First-principles data

Q: What does HSE give for HfRh6Sn [P4/mmm]?
A: The electronic density of states near the Fermi level (within about 0.4 eV) is 0.490 states/eV per atom.

Task: estimate the r²SCAN result for tetragonal V₂Co [I4/mcm, tetragonal].
Answer: electronic density of states near the Fermi level (within about 0.4 eV) 1.094 states/eV per atom

Task: estimate the LDA result for Pb substituting for Sb in Sc6SbS4 [P21/m] (1 in 4).
Answer: electronic density of states near the Fermi level (within about 0.4 eV) 0.633 states/eV per atom

Q: What does HSE give for a magnesium-for-bismuth substitution (Mg_Bi) (8-fold site) in tetragonal CaRhBi₂ [P4/nmm, tetragonal] (1 out of 16)?
A: The electronic density of states near the Fermi level (within about 0.4 eV) is 0.468 states/eV per atom.

Task: estimate the HSE result for trigonal FeCo₈Ni₃ [P3̄1m, trigonal].
Answer: electronic density of states near the Fermi level (within about 0.4 eV) 0.357 states/eV per atom, spin polarization P close to the Fermi level -44.01 % and largest local magnetic moment (spin contribution) 3.164 μB

Task: estimate the r2SCAN+rVV10 result for an iron-for-iridium substitution (Fe_Ir) in cubic Ba₂Ir₃O₉ [I23, cubic] (1 out of 6).
Answer: electronic density of states near the Fermi level (within about 0.4 eV) 0.425 states/eV per atom, spin polarization P close to the Fermi level 14.36 %, total spin moment per cell 1.057 μB and largest local magnetic moment (spin contribution) 2.754 μB

Task: estimate the LDA result for tetragonal ScTi₂Ga₄ [I4/mmm, tetragonal].
Answer: electronic density of states near the Fermi level (within about 0.4 eV) 0.823 states/eV per atom

Task: estimate the r2SCAN+SOC result for cubic TiNbMo₂ [F4̄3m, cubic].
Answer: electronic density of states near the Fermi level (within about 0.4 eV) 1.098 states/eV per atom

Task: estimate the r2SCAN+D3(BJ)-ATM result for a hafnium-for-zirconium substitution (Hf_Zr) (site 4 of 4) in trigonal Zr₅Te₆ [P3̄m1, trigonal] (1 out of 15).
Answer: electronic density of states near the Fermi level (within about 0.4 eV) 0.543 states/eV per atom

Q: What does r2SCAN+SOC give for a silver-for-rhodium substitution (Ag_Rh) (site 2 of 3) in orthorhombic La₂ScRh₄Si₃ [C222, orthorhombic] (1 out of 12)?
A: The electronic density of states near the Fermi level (within about 0.4 eV) is 0.592 states/eV per atom.

Q: What does MS-B86bl give for Ti5Se4 [I4/m]?
A: The electronic density of states near the Fermi level (within about 0.4 eV) is 0.741 states/eV per atom.

Task: estimate the vdW-DF3-opt1 result for rhombohedral Al₈C₃N₄ [R3̄m, rhombohedral].
Answer: electronic density of states near the Fermi level (within about 0.4 eV) 0.084 states/eV per atom

Task: estimate the optB88-vdW result for a zirconium-for-calcium substitution (Zr_Ca) in tetragonal CaFePN [P4/nmm, tetragonal] (1 out of 8).
Answer: electronic density of states near the Fermi level (within about 0.4 eV) 0.440 states/eV per atom

Q: What does GGA-PBEsol give for a neutral Zn-on-Rh antisite in HfRh4NiZn2 [P4/mmm] (32-atom cell)?
A: The electronic density of states near the Fermi level (within about 0.4 eV) is 0.738 states/eV per atom, the spin polarization P close to the Fermi level is -25.58 %, the total spin moment per cell is 5.125 μB and the largest local magnetic moment (spin contribution) is 0.730 μB.

Task: estimate the BEEF-vdW result for neutral tin on the indium site (Sn_In) in rhombohedral MnIn₂SnO₆ [R3̄, rhombohedral] (supercell of 30 atoms) (remark: not the ground state).
Answer: electronic density of states near the Fermi level (within about 0.4 eV) 0.051 states/eV per atom, spin polarization P close to the Fermi level -12.39 %, total spin moment per cell 14.94 μB and largest local magnetic moment (spin contribution) 4.488 μB

Q: What does HISS give for a neutral vacancy on the aluminum sublattice (V_Al) in tetragonal LaAl₂Si₂ [I4/mmm, tetragonal] (supercell of 45 atoms)?
A: The electronic density of states near the Fermi level (within about 0.4 eV) is 0.343 states/eV per atom.

Task: estimate the HSE result for a neutral vacancy on the arsenic sublattice (V_As) (site 2 of 3) in tetragonal Ca₂Pd₃AuAs₄ [P4̄m2, tetragonal] (supercell of 40 atoms).
Answer: electronic density of states near the Fermi level (within about 0.4 eV) 0.345 states/eV per atom

Task: estimate the GGA-PBEsol result for an antimony-for-tin substitution (Sb_Sn) (next to 1 Ge and 3 Sn) in monoclinic SnGe₂ [Cm, monoclinic] (1 out of 12).
Answer: electronic density of states near the Fermi level (within about 0.4 eV) 0.205 states/eV per atom

Task: estimate the GGA-PBEsol result for the neutral fluorine self-interstitial (Fᵢ) in tetragonal Rb₂PdF₅ [P4/mmm, tetragonal] (supercell of 32 atoms) (remark: doubtful: the average over energy may be far from the value at the Fermi level itself, and can even change the other way).
Answer: electronic density of states near the Fermi level (within about 0.4 eV) 0.217 states/eV per atom

Task: estimate the r2SCAN+SOC result for As substituting for Si in Hf2PdSi2 [Immm] (1 in 16).
Answer: electronic density of states near the Fermi level (within about 0.4 eV) 0.478 states/eV per atom

Q: What does HISS give for monoclinic YWO₄ [C2/c, monoclinic]?
A: The electronic density of states near the Fermi level (within about 0.4 eV) is 0.188 states/eV per atom.

Task: estimate the r²SCAN result for an indium-for-vanadium substitution (In_V) in cubic VIr₃ [Pm3̄m, cubic] (1 out of 8).
Answer: electronic density of states near the Fermi level (within about 0.4 eV) 0.573 states/eV per atom

Task: estimate the r2SCAN+SOC result for orthorhombic HfZr₂TiSi₈ [Amm2, orthorhombic].
Answer: electronic density of states near the Fermi level (within about 0.4 eV) 0.257 states/eV per atom

Q: What does GGA-PBEsol give for monoclinic TiNb₂WC₂ [Pm, monoclinic]?
A: The electronic density of states near the Fermi level (within about 0.4 eV) is 0.523 states/eV per atom.